According to HSE06 hybrid DFT, a neutral Si-on-Al antisite in Sc3MnAl3Si2 [P31m] (27-atom cell, from the pure elements) (remark: not the ground state; doubtful: it includes the strain energy of another functional's geometry) has a defect formation energy of 0.33 eV.
At the GAM level, a neutral Cu interstitial in Ge3Si [Cmcm] (32-atom cell, Ge-rich) (remark: doubtful: it includes the strain energy of another functional's geometry) shows a defect formation energy of 1.72 eV.
At the HSE06 hybrid DFT level, the (100) surface plane of MgSeO4 [I-4] (d_slab = 10.8 Å) shows a calculated direct band gap of 5.427 eV.
At the TM level, the V_Pt^{×} defect (11-fold site) in Pt5PbSi [P4/mmm] (28 atoms per supercell, pure elements as reference) (remark: doubtful: it includes the strain energy of another functional's geometry) shows a defect formation energy of 1.59 eV.
At the PBEsol+DMFT level, Mn3Ga2Al [Cmmm] shows a largest long-lived d-shell local moment in the paramagnetic state of 2.731 μB and a maximum equal-time d-shell moment of 3.090 μB.
According to DFT-LDA, Zn4Cd2SnO8 [I4/mmm] (remark: doubtful: it includes the strain energy of another functional's geometry) has a formation energy from the elements of -1.45 eV atom⁻¹.
According to HSE06 hybrid DFT, KYSiSe2S2 [P21] has a formation energy from the elements of -1.48 eV atom⁻¹.
According to r2SCAN meta-GGA, Au4Zn3In [P4/mmm] has a lattice parameter along the a axis of 4.504 angstrom and a c-axis lattice parameter of 6.578 angstrom.